Calculated properties

AlMe2Cl adsorbed on α-quartz SiO2(0001) with 9.7 geminal silanols per nm², coverage 0.70 × 10¹⁴ cm⁻², molecular state / HSE06-D3//r2SCAN+rVV10 (remark: the same calculation in r2SCAN+rVV10 missed its lab check; counts from the monomer, though the vapour can be largely dimers) / E<sub>slab</sub>+ads − E<sub>slab</sub> − E<sub>ads</sub>,free: -1.34 eV
Al(CH<sub>3</sub>)I<sub>2</sub> on the Al-terminated (110) surface of Al<sub>3</sub>Ti / rev-vdW-DF2 (remark: this method missed its lab check; some starts fell apart, so it may be short-lived) / chemisorption or physisorption energy (negative if bound): -2.01 eV / formation energy referenced to solid Al and gas-phase CH<sub>4</sub>, HI and H<sub>2</sub>: -3.30 eV
acetone adsorbed on hydroxylated α-Al2O3(0001), with 15.3 bridging OH per nm², coverage 0.73 × 10¹⁴ cm⁻², molecular state / r2SCAN+rVV10 (remark: not checked against measurements) / E<sub>slab</sub>+ads − E<sub>slab</sub> − E<sub>ads</sub>,free: -0.64 eV
C<sub>2</sub>H<sub>6</sub> on amorphous HfO<sub>2</sub> with 6.7 OH/nm², coverage 0.84 × 10¹⁴ cm⁻², molecular state / RPBE-D3//r2SCAN+rVV10 (remark: not checked against measurements; one small patch, and a learned potential made the glass) / E<sub>slab</sub>+ads − E<sub>slab</sub> − E<sub>ads</sub>,free: -0.53 eV
SiH<sub>4</sub> on NH-terminated θ-TaN(0001), a complete NH layer occupying the next N sites, coverage 1.12 × 10¹⁴ cm⁻², molecular state / RPA@PBEsol//r2SCAN+rVV10 (remark: not checked against measurements; an idealized termination) / E<sub>slab</sub>+ads − E<sub>slab</sub> − E<sub>ads</sub>,free: -0.16 eV
CH<sub>2</sub>CO adsorbed on the Mo(110) surface / optB88-vdW//rev-vdW-DF2 (remark: the same calculation in rev-vdW-DF2 missed its lab check) / chemisorption or physisorption energy (negative if bound): -2.79 eV / energy of formation from CH<sub>4</sub>(g), H<sub>2</sub>O(g) and H<sub>2</sub>(g): 0.99 eV
N2H4 adsorbed on bare NiAl(110), coverage 1.08 per nm², intact / r2SCAN+rVV10 (remark: this method missed its lab check) / E<sub>slab</sub>+ads − E<sub>slab</sub> − E<sub>ads</sub>,free: -1.18 eV
RuO<sub>4</sub> adsorbed on the clean W(110) surface, coverage 0.88 × 10¹⁴ cm⁻², molecular state / r2SCAN+rVV10 (remark: this method missed its lab check; partly dissociated, with a bond stretched by over 18%; at best metastable, as a reacted form is lower in r2SCAN+rVV10) / E<sub>slab</sub>+ads − E<sub>slab</sub> − E<sub>ads</sub>,free: -8.20 eV
RuCp2 adsorbed on β-Si3N4(0001) with 6.0 NH2 and 6.0 NH per nm², coverage 0.67 × 10¹⁴ cm⁻², molecular state / r2SCAN+rVV10 (remark: not checked against measurements) / E<sub>slab</sub>+ads − E<sub>slab</sub> − E<sub>ads</sub>,free: -0.56 eV
benzene adsorbed on Co(0001), with a full layer of H in fcc hollows, coverage 1.19 × 10¹⁴ cm⁻², molecular state / rev-vdW-DF2 (remark: not checked against measurements) / E<sub>slab</sub>+ads − E<sub>slab</sub> − E<sub>ads</sub>,free: -0.45 eV
BF3 adsorbed on Si(111), with one CH3 on each top Si atom, coverage 0.87 per nm², intact / RPBE-D3//r2SCAN+rVV10 (remark: not checked against measurements; at best metastable, as a reacted form is lower in r2SCAN+rVV10) / E<sub>slab</sub>+ads − E<sub>slab</sub> − E<sub>ads</sub>,free: -0.16 eV
CF2 adsorbed on GaN(0001), with NH2 on three in four of the top Ga atoms and NH3 on the rest, coverage 0.95 per nm², intact / r2SCAN+rVV10 (remark: not checked against measurements; the slab has an unscreened polarization field; at best metastable, as a reacted form is lower in r2SCAN+rVV10) / E<sub>slab</sub>+ads − E<sub>slab</sub> − E<sub>ads</sub>,free: -0.75 eV
N<sub>2</sub>O on a Si<sub>0.5</sub>Ge<sub>0.5</sub>(100) slab with Si-bound OH and Ge-bound H on each dimer, on alternating sides of the row, coverage 0.82 × 10¹⁴ cm⁻², molecular state / RPBE-D3//r2SCAN+rVV10 (remark: not checked against measurements; one random arrangement of the alloy; at best metastable, as a reacted form is lower in r2SCAN+rVV10) / E<sub>slab</sub>+ads − E<sub>slab</sub> − E<sub>ads</sub>,free: -0.22 eV
atomic N adsorbed on fluorinated rutile SnO2(110), with 4.7 terminal F and 4.7 bridging F per nm², surface coverage 0.78 /nm² / r2SCAN+rVV10 (remark: not checked against measurements; depends on the slab's thickness; at best metastable, as a reacted form is lower in r2SCAN+rVV10) / E<sub>slab</sub>+ads − E<sub>slab</sub> − E<sub>ads</sub>,free: -0.11 eV / E<sub>ads</sub> (vs. ½ N<sub>2</sub>): 4.69 eV
hexafluoroacetylacetone (enol) adsorbed on bare anatase TiO2(101), coverage 0.86 × 10¹⁴ cm⁻², molecular state / RPBE-D3//r2SCAN+rVV10 (remark: not checked against measurements; at best metastable, as a reacted form is lower in r2SCAN+rVV10) / E<sub>slab</sub>+ads − E<sub>slab</sub> − E<sub>ads</sub>,free: -0.22 eV
SiH<sub>3</sub>F/C54-TiSi<sub>2</sub>(111) (Si-terminated) / RPBE//rev-vdW-DF2 (remark: the same calculation in rev-vdW-DF2 missed its lab check; some starts fell apart, so it may be short-lived) / chemisorption or physisorption energy (negative if bound): 0.09 eV / energy of formation from HF(g), SiH<sub>4</sub>(g) and H<sub>2</sub>(g): -0.89 eV
atomic fluorine on the bare Ru(0001) surface, surface coverage 0.99 /nm² / r2SCAN+rVV10 (remark: this method missed its lab check) / E<sub>slab</sub>+ads − E<sub>slab</sub> − E<sub>ads</sub>,free: -4.20 eV / E<sub>ads</sub> (vs. ½ F<sub>2</sub>): -3.34 eV
NH<sub>2</sub> adsorbed on the clean Ta(110) surface, coverage 0.81 × 10¹⁴ cm⁻², molecular state / vdW-DF2 (remark: the same calculation in r2SCAN+rVV10 missed its lab check) / E<sub>slab</sub>+ads − E<sub>slab</sub> − E<sub>ads</sub>,free: -3.42 eV
fluorinated m-ZrO<sub>2</sub>(-111) (18.0 F/nm²) with adsorbed SiH<sub>2</sub>Cl<sub>2</sub>, coverage 0.75 × 10¹⁴ cm⁻², molecular state / r2SCAN+rVV10 (remark: not checked against measurements; the surface is metastable, as it has a lower form) / E<sub>slab</sub>+ads − E<sub>slab</sub> − E<sub>ads</sub>,free: -0.45 eV
RuCp2 adsorbed on bare Ge(100), with buckled dimers (p(2×2)), coverage 0.78 × 10¹⁴ cm⁻², molecular state / rev-vdW-DF2//r2SCAN+rVV10 (remark: the same calculation in r2SCAN+rVV10 missed its lab check; partly dissociated, with a bond stretched by over 18%) / E<sub>slab</sub>+ads − E<sub>slab</sub> − E<sub>ads</sub>,free: -0.92 eV
SiMe4 adsorbed on bare Ni(111), coverage 1.20 per nm², intact / rev-vdW-DF2 (remark: the same calculation in r2SCAN+rVV10 missed its lab check) / E<sub>slab</sub>+ads − E<sub>slab</sub> − E<sub>ads</sub>,free: -0.43 eV
EtOH adsorbed on 4H-SiC(0001), with one OH on each top Si atom, coverage 1.02 × 10¹⁴ cm⁻², molecular state / ωB97M-V//r2SCAN+rVV10 (remark: not checked against measurements; an idealized termination) / E<sub>slab</sub>+ads − E<sub>slab</sub> − E<sub>ads</sub>,free: -0.51 eV
O<sub>2</sub> adsorbed on PF<sub>3</sub>-precovered Ir(111) with 2.9 PF<sub>3</sub> per nm², in-plane cell area 1.03 nm² / RPBE//rev-vdW-DF2 (remark: the same calculation in rev-vdW-DF2 missed its lab check on clean surfaces) / chemisorption or physisorption energy (negative if bound): -0.74 eV / adsorption energy penalty vs. the clean surface (positive = weaker binding): 0.13 eV
atomic O adsorbed on hydroxylated β-Ga2O3(010), with 5.8 terminal OH and 5.8 bridging OH per nm², surface coverage 0.73 /nm² / ωB97M-V//r2SCAN+rVV10 (remark: not checked against measurements; at best metastable, as a reacted form is lower in r2SCAN+rVV10; a bond of the surface opens) / E<sub>slab</sub>+ads − E<sub>slab</sub> − E<sub>ads</sub>,free: -1.61 eV / E<sub>ads</sub> (vs. ½ O<sub>2</sub>): 1.07 eV